{"formula": "anatase TiO2:Zr (6 Zr_Ti per 8 f.u.)", "case": "single SQS cell of P-1 symmetry, stress-free lattice, ideal anatase axes chosen so that a ≤ b, single domain, mechanically clamped response at 0 K", "xc": "r2SCAN+rVV10 with PBEsol's Born charges and ε∞", "remark": "this method missed its lab check", "secant permittivity along b between ±1 MV/cm": 26.4, "field-induced polarization along b at 1 MV/cm [μC cm⁻²]": 2.25, "dielectric energy density at an applied field of 1 MV/cm in the b direction [J/cm³]": 1.12}